InNi5 (Cmmm) by HSE06 => calculated electronic band gap 0.0 eV
CdZn4S2Se3 (Imm2), (100) surface, 5.9 Å film by HSE06 => calculated electronic band gap 2.8 eV
Nb4N5 (I4/m) by HSE06 => calculated electronic band gap 0.0 eV
Y3RhGa3Sn2 (P-62m), (10-10) surface, 6.2 Å film by PBEsol+DMFT => calculated electronic band gap 0.0 eV
RhIr2 (I41/amd) by HSE06 => calculated electronic band gap 0.0 eV
Fe3HoBC (P63/mmc) by mBEEF => calculated electronic band gap 0.0 eV
ZnMg5O6(110) (P-4m2), 4.0 Å thick by LDA => calculated electronic band gap 1.4 eV
CuAg4(001) (C2/c), 9.2 Å thick by HSE06 => calculated electronic band gap 0.0 eV
TaCu3SSe3 (R3m) by DD-r2SCANH => calculated electronic band gap 2.7 eV
Ba3SrTa4Ir4 (I4mm) by r2SCAN-L => calculated electronic band gap 0.0 eV
BiAuSrSe3 (P21/m) by r2SCAN => calculated electronic band gap 0.0 eV
SbTeCl (P3m1) by LDA+SOC => calculated electronic band gap 0.6 eV
Hf2CN(101) (I41/amd), 8.1 Å thick by HSE06 => calculated electronic band gap 0.0 eV
ordered KTe0.5Se1.5(001) (P21/c), 18.8 Å thick by HSE06 => calculated electronic band gap 2.7 eV
VTa2NbC4 (R3m) by r2SCAN => calculated electronic band gap 0.0 eV
NiPtFe2(11-20) (R-3m), 7.8 Å thick by HSE06 => calculated electronic band gap 0.0 eV